First-principles data

formula, case, theory, remark, result
amorphous InGaZnO4 quenched at 3 K/ps, "O atom (bonded to 1 Ga and 2 Zn at 1.86 to 1.98 Å), quenched sample no. 7, free of defects", r2SCAN with semicore states, such values missed their lab check; a learned potential made the glass, ¹⁷O NMR quadrupolar coupling parameter C_Q 4.50 MHz
amorphous In-Zn-O with In:Zn = 1:5, "O atom (bonded to 4 Zn; 3.42 Å from the defect) at an O vacancy (charge 0; the missing O was bonded to 1 In and 3 Zn; nearest metals Zn at 1.7 Å, Zn at 1.8 Å, Zn at 2.1 Å, In at 2.2 Å and Zn at 2.9 Å)", LAK on r2SCAN geometries, "such values missed their lab check; a learned potential made the glass; it may ionize in a larger cell; the sign means little, as η is near 1", ¹⁷O NMR quadrupolar coupling parameter C_Q -2.69 MHz
"amorphous mixed oxide of indium, gallium and zinc in the atomic proportions 4:1:1", "O atom (bonded to 1 In, 1 Ga and 1 Zn; 1.96 Å from the defect) at interstitial H (charge +1; as a hydroxyl; nearest metals In at 2.4 Å, In at 2.6 Å, In at 2.7 Å, Zn at 2.7 Å and In at 3.1 Å)", r²SCAN, such values missed their lab check; a learned potential made the glass, ¹⁷O NMR quadrupolar coupling parameter C_Q 4.58 MHz; electric-field-gradient (EFG) asymmetry η 0.82
"amorphous mixed oxide of indium, gallium and zinc in the atomic proportions 5:1:6", "O atom (bonded to 3 In and 1 Zn; 3.84 Å from the defect) at an O vacancy holding one H (charge -1; as H on metal; the missing O was bonded to 1 In, 1 Ga and 2 Zn; nearest metals Zn at 1.9 Å, Ga at 1.9 Å, In at 2.2 Å, Zn at 2.3 Å and Zn at 3.4 Å)", r²SCAN, "such values missed their lab check; a learned potential made the glass; it may ionize in a larger cell; metals trap two of the electrons, and in HSE06 such forms are almost never as stable as charge +1", ¹⁷O NMR quadrupolar coupling parameter C_Q -3.51 MHz; electric-field-gradient (EFG) asymmetry η 0.84
amorphous In-Ga-O with In:Ga = 1:2, "O atom (bonded to 1 In and 2 Ga at 1.81 to 2.12 Å), quenched sample no. 1, free of defects", r2SCAN with semicore states, such values missed their lab check; a learned potential made the glass, ¹⁷O NMR quadrupolar coupling parameter C_Q 5.48 MHz
amorphous In-Ga-Zn oxide (In:Ga:Zn = 1:3:6), "O atom (bonded to 1 In, 1 Ga and 2 Zn; to 1 In, 1 Ga and 1 Zn without the defect; 3.45 Å from the defect) at interstitial H (charge +1; as a hydroxyl; nearest metals Zn at 2.5 Å, Zn at 2.5 Å, Zn at 2.5 Å, In at 2.6 Å and Zn at 3.1 Å)", HSE06 on r2SCAN geometries, such values missed their lab check; a learned potential made the glass, ¹⁷O NMR quadrupolar coupling parameter C_Q 4.05 MHz
amorphous In-Ga-Zn oxide (In:Ga:Zn = 2:1:2), "O atom (bonded to 3 In and 1 Ga at 1.94 to 2.49 Å), defect-free, quenched sample 2", r2SCAN with semicore states, such values missed their lab check; a learned potential made the glass, ¹⁷O NMR quadrupolar coupling parameter C_Q 2.74 MHz
amorphous In-Zn-O with In:Zn = 5:1, "O atom (bonded to 3 In and 1 Zn; 3.88 Å from the defect) at interstitial H (charge +1; as a hydroxyl; nearest metals In at 2.6 Å, In at 2.7 Å, In at 2.9 Å, In at 3.0 Å and In at 3.2 Å)", r²SCAN, such values missed their lab check; a learned potential made the glass, ¹⁷O NMR quadrupolar coupling parameter C_Q -3.42 MHz; electric-field-gradient (EFG) asymmetry η 0.41
a-Ga2O3, "O atom (bonded to 3 Ga at 1.87 to 1.89 Å), quenched sample no. 3, free of defects", LAK on r2SCAN geometries, such values missed their lab check; a learned potential made the glass, ¹⁷O NMR quadrupolar coupling parameter C_Q 5.83 MHz
amorphous In-Zn-O with In:Zn = 1:2, "O atom (bonded to 1 In and 3 Zn; 3.27 Å from the defect) at an O vacancy (charge 0; the missing O was bonded to 2 In and 2 Zn; nearest metals Zn at 1.7 Å, In at 1.8 Å, In at 2.1 Å, Zn at 2.9 Å and Zn at 3.5 Å)", LAK on r2SCAN geometries, such values missed their lab check; a learned potential made the glass; it may ionize in a larger cell, ¹⁷O NMR quadrupolar coupling parameter C_Q 2.26 MHz
"amorphous mixed oxide of indium, gallium and zinc in the atomic proportions 4:2:3", "O atom (bonded to 2 In and 2 Zn; 2.98 Å from the defect) at interstitial H (charge +1; as a hydroxyl; nearest metals Zn at 2.2 Å, Zn at 2.6 Å, In at 2.6 Å, In at 2.7 Å and In at 2.8 Å)", LAK on r2SCAN geometries, "such values missed their lab check; a learned potential made the glass; the sign means little, as η is near 1", ¹⁷O NMR quadrupolar coupling parameter C_Q -1.66 MHz
"amorphous mixed oxide of indium, gallium and zinc in the atomic proportions 1:2:1", "O atom (bonded to 3 Ga; 2.58 Å from the defect) at an O vacancy holding two H (charge +2; as one H on metal and a hydroxyl; the missing O was bonded to 2 In, 1 Ga and 1 Zn; nearest metals Zn at 2.0 Å, Ga at 2.1 Å, In at 2.5 Å, In at 2.9 Å and Ga at 3.2 Å)", HSE06 on r2SCAN geometries, such values missed their lab check; a learned potential made the glass, ¹⁷O NMR quadrupolar coupling parameter C_Q 5.55 MHz
"amorphous mixed oxide of indium, gallium and zinc in the atomic proportions 2:2:1", "O atom (bonded to 2 In and 1 Ga; 2.97 Å from the defect) (the lower in coupling of 2 such) at interstitial H (charge -1; as H on metal; nearest metals In at 1.9 Å, In at 2.0 Å, In at 2.8 Å, In at 3.1 Å and In at 3.4 Å)", r²SCAN, such values missed their lab check; a learned potential made the glass; usually not the lowest form at this charge, ¹⁷O NMR quadrupolar coupling parameter C_Q 3.98 MHz; electric-field-gradient (EFG) asymmetry η 0.43
"amorphous mixed oxide of indium, gallium and zinc in the atomic proportions 1:1:4", "O atom (of a hydroxyl; neighbours Ga at 1.94 Å (which has 5 O), Zn at 2.03 Å (4 O); H at 0.968 Å; 0.97 Å from the defect) at interstitial H (charge +1; as a hydroxyl; nearest metals Ga at 2.5 Å, Zn at 2.5 Å, Zn at 2.6 Å, Zn at 2.7 Å and In at 2.8 Å)", HSE06 on r2SCAN geometries, such values missed their lab check; a learned potential made the glass, ¹⁷O NMR quadrupolar coupling parameter C_Q -7.29 MHz; electric-field-gradient (EFG) asymmetry η 0.50
"amorphous mixed oxide of indium, gallium and zinc in the atomic proportions 1:1:2", "O atom (bonded to 1 In, 1 Ga and 3 Zn; to 1 In, 1 Ga and 2 Zn without the defect; 2.91 Å from the defect) at an O vacancy (charge 0; the missing O was bonded to 1 In, 1 Ga and 2 Zn; nearest metals Ga at 1.7 Å, Zn at 1.7 Å, In at 1.8 Å, Zn at 2.3 Å and In at 3.4 Å)", LAK on r2SCAN geometries, such values missed their lab check; a learned potential made the glass, ¹⁷O NMR quadrupolar coupling parameter C_Q -0.98 MHz
"amorphous mixed oxide of indium, gallium and zinc in the atomic proportions 2:1:1", "O atom (bonded to 2 In and 2 Zn at 1.97 to 2.17 Å), quenched sample no. 7, free of defects", r²SCAN, such values missed their lab check; a learned potential made the glass, ¹⁷O NMR quadrupolar coupling parameter C_Q -1.98 MHz; electric-field-gradient (EFG) asymmetry η 0.74